Calculated properties

monoclinic hafnia, Mo_{Hf}, charge -2, spin 1, about C1 symmetry, nucleus: Mo with 6 O at 2.06 to 2.36 Å, part of the defect and with the most spin by DD-PBE0 on HSE06 geometries (remark: transition-metal guests' couplings missed their lab check; this charge is never the stable one; the orbital term is left out, and may be large) → isotropic ⁹⁵Mo hyperfine coupling a 109 MHz, axial ⁹⁵Mo hyperfine coupling b (A∥ = a + 2b) -12.4 MHz